Simulation summary

Crystal & System & Theory & Remark & Total electron-impact ionization cross section Q_ion(12 eV) [Å²] & Total electron-impact ionization cross section Q_ion(15 eV) [Å²] & Total electron-impact ionization cross section Q_ion(20 eV) [Å²] & Total electron-impact ionization cross section Q_ion(30 eV) [Å²] & Total electron-impact ionization cross section Q_ion(50 eV) [Å²] & Total electron-impact ionization cross section Q_ion(70 eV) [Å²] \\
\hline
gaseous HfF4(thf) & name: tetrafluoro(tetrahydrofuran)hafnium & binary-encounter-Bethe (BEB) theory on G0W0 levels//ωB97X-D3(BJ) & not checked against measurements & 0.0216 & 0.684 & 4.33 & 10.7 & 17.0 & 19.2 \\
gaseous BH2(SMe) & name: (methanethiolato)borane & binary-encounter-Bethe (BEB) theory on G0W0 levels//ωB97X-D3(BJ) & not checked against measurements & 0.368 & 1.48 & 3.83 & 7.07 & 9.38 & 9.67 \\